Calculated properties

Task: estimate the AM05 result for the InAl$_2$Sb$_3$ (11-20) surface (space group P3m1) (9.0 Å thick film).
Answer: calculated smallest direct gap 1.218 eV